Simulation summary

Calculations on a (11-20)-oriented trigonal NbSiC2 surface in P3m1, #156 (9.7 Å thick film) with GGA-PBEsol yield a near-Fermi-level density of states (DOS, window half-width ≈ 0.2 eV) of 0.386 states/eV per atom.
Calculations on tetragonal GaInSe2 in P4/mmm, #123 with GGA-PBEsol yield a near-Fermi-level density of states (DOS, window half-width ≈ 0.4 eV) of 0.379 states/eV per atom.
With r²SCAN+rVV10, we obtain for a (100)-oriented orthorhombic BAlN2 surface in Pmn2_1, #31 (12.7 Å thick film) a calculated band gap E_g of 3.16 eV.
With vdW-DF-C09, we obtain for a (100)-oriented orthorhombic SnVO4 surface in Cmmm, #65 (13.0 Å thick film) a CBM depth below vacuum of 6.37 eV.